DFT results

Task: estimate the WC result for Nb2W5C2N5 (P-6m2).
Answer: average DOS within approximately ±0.4 eV of the Fermi level 0.344 states/eV per atom

Task: estimate the DFT-LDA result for In3BiSSeTe4 (Cm).
Answer: average DOS within approximately ±0.4 eV of the Fermi level 0.335 states/eV per atom and ΔE_mix vs. Cm In₄SSeTe₄ and Cm Bi₄SSeTe₄ -0.965 meV atom⁻¹

Q: What does OFR2 give for As at the Co position (12-fold site) in Co₂Al₅ (#194) (site fraction 1/8)?
A: The average DOS within approximately ±0.4 eV of the Fermi level is 0.306 states/eV per atom.

Q: What does DFT (PBEsol) give for a neutral Sc monovacancy (site 1 of 2) in Sc₃TiN₄ (#65) (32-site supercell)?
A: The average DOS within approximately ±0.4 eV of the Fermi level is 0.104 states/eV per atom.

Task: estimate the HSE06 hybrid DFT result for Sn substituting for In (site 6 of 6) in IrIn6Se2S (P1) (3.33% Sn).
Answer: average DOS within approximately ±0.4 eV of the Fermi level 0.159 states/eV per atom

Task: estimate the HSE06 hybrid DFT result for Sr at the Ca position (7-fold site) in CaGe₂ (#164) (site fraction 1/12).
Answer: average DOS within approximately ±0.4 eV of the Fermi level 0.169 states/eV per atom

Q: What does DFT (PBEsol) give for As at the Ge position in WGe₂ (#139) (site fraction 1/18)?
A: The average DOS within approximately ±0.4 eV of the Fermi level is 0.280 states/eV per atom.

Q: What does HSE06 hybrid DFT give for a neutral Ga monovacancy (site 4 of 4) in Sc₂ZrGa₉ (#123) (24-site supercell)?
A: The average DOS within approximately ±0.4 eV of the Fermi level is 0.287 states/eV per atom.

Q: What does DFT (PBEsol) give for P substituting for Si (site 2 of 3) in VSiC2 (P3m1) (1 in 12)?
A: The average DOS within approximately ±0.4 eV of the Fermi level is 0.374 states/eV per atom.

Q: What does DFT (PBEsol) give for neutral interstitial Ca in Ca₂Cu₃ZnGe₄ (#115) (30-site supercell)?
A: The average DOS within approximately ±0.4 eV of the Fermi level is 0.305 states/eV per atom.

Task: estimate the HSE06 hybrid DFT result for InGaNAs (#25).
Answer: average DOS within approximately ±0.4 eV of the Fermi level 0.102 states/eV per atom

Q: What does r²SCAN+rVV10 give for Ru substituting for Mo in W2MoAl3N6 (P3m1) (1 in 4) (remark: doubtful: the cells may differ in a second way, such as a distortion that only some of them made, so their differences needn't come from the stated change)?
A: The average DOS within approximately ±0.4 eV of the Fermi level is 0.233 states/eV per atom, the near-E_F spin polarization is -10.47 %, the total magnetic moment per cell is 3.082 μ_B and the maximum atom-resolved spin moment is 0.414 μ_B.

Task: estimate the HSE12s result for neutral antisite Pt on the Fe sublattice in HfFe₄Pt (#216) (24-site supercell).
Answer: average DOS within approximately ±0.4 eV of the Fermi level 0.371 states/eV per atom, near-E_F spin polarization -31.45 %, total magnetic moment per cell 46.16 μ_B and maximum atom-resolved spin moment 3.349 μ_B

Task: estimate the r²SCAN+D4 result for a neutral In monovacancy (next to 4 N) in In₄N₂PAs (#156) (32-site supercell).
Answer: average DOS within approximately ±0.4 eV of the Fermi level 0.291 states/eV per atom

Task: estimate the r2SCAN meta-GGA result for neutral antisite Ti on the Al sublattice in TiMn₂Al (#225) (32-site supercell) (remark: doubtful).
Answer: average DOS within approximately ±0.4 eV of the Fermi level 0.631 states/eV per atom, near-E_F spin polarization -34.21 %, total magnetic moment per cell 24.15 μ_B and maximum atom-resolved spin moment 2.340 μ_B

Q: What does DFT-LDA give for S at the Te position in V₂Te (#129) (site fraction 1/8)?
A: The average DOS within approximately ±0.4 eV of the Fermi level is 0.852 states/eV per atom.